O2 adsorbed on the α-cristobalite SiO2 (101) surface with 2.4 OSiMe3 nm⁻² and 2.4 OH nm⁻², coverage 0.61 per nm², reacted: CH3O2 (with CH3 from the surface, on Si) by RPBE-D3//r²SCAN+rVV10 (remark: not checked against measurements; one of several forms of this termination; other products may be lower) => reactive adsorption energy from the gas (negative if exothermic) -1.67 eV
acetylacetone (enol) adsorbed on bare monoclinic HfO2(001), coverage 0.95 per nm², reacted: split into C5H7O2 (on Hf) and H (on O), 1 O-H bond opened by RPBE-D3//r²SCAN+rVV10 (remark: the surface is metastable, as it has a lower form; other products may be lower) => reactive adsorption energy from the gas (negative if exothermic) -3.10 eV
HBr on fluorinated wurtzite ZnO(10-10) with 11.9 F/nm², coverage 0.75 per nm², reacted: split into Br (on Zn) and H (on O), 1 Br-H bond opened by RPBE-D3//r²SCAN+rVV10 (remark: not checked against measurements; the surface is metastable, as it has a lower form; other products may be lower) => reactive adsorption energy from the gas (negative if exothermic) -0.86 eV
Si2H6 on Cl-terminated Si0.5Ge0.5(100)-(2×1), with one Cl per dimer atom, coverage 0.82 per nm², reacted: split into SiH3Cl (with Cl from the surface, unbound) and SiH3 (on Ge), 1 Si-Si bond opened by HSE06-D3//r²SCAN+rVV10 (remark: not checked against measurements; one random arrangement of the alloy; other products may be lower) => reactive adsorption energy from the gas (negative if exothermic) -1.02 eV
SiHMe3 adsorbed on bare cubic TaN(100), distorted, coverage 0.65 per nm², reacted: split into SiC3H9 (on N) and H (on Ta), 1 Si-H bond opened by r²SCAN+rVV10 (remark: this method missed its lab check; the thin slab distorts; the surface is metastable, as it has a lower form; other products may be lower) => reactive adsorption energy from the gas (negative if exothermic) -1.40 eV
SF6 adsorbed at the bare (100) facet of TiN, coverage 0.86 per nm², reacted: split into SF2 (unbound) and 4 × F (on Ti), 4 S-F bonds opened by rev-vdW-DF2 (remark: the same calculation in r2SCAN+rVV10 missed its lab check) => reactive adsorption energy from the gas (negative if exothermic) -7.71 eV
thiophene adsorbed on bare Ru(0001), coverage 0.99 per nm², reacted: its S on 2 Ru, 1 of its C on 3 Ru, 3 of its C on 1 Ru, 1 of its H on 1 Ru, rearranged, and in the adsorbate 1 S-C bond opened by rev-vdW-DF2 (remark: the same calculation in r2SCAN+rVV10 missed its lab check; other products may be lower) => reactive adsorption energy from the gas (negative if exothermic) -3.83 eV
HF/anatase-TiO2(001), clean surface, coverage 0.78 per nm², reacted: split into F (on Ti) and H (on O), 1 F-H bond opened by RPBE-D3//r²SCAN+rVV10 (remark: not checked against measurements; the real surface's reconstruction is left out) => reactive adsorption energy from the gas (negative if exothermic) -2.25 eV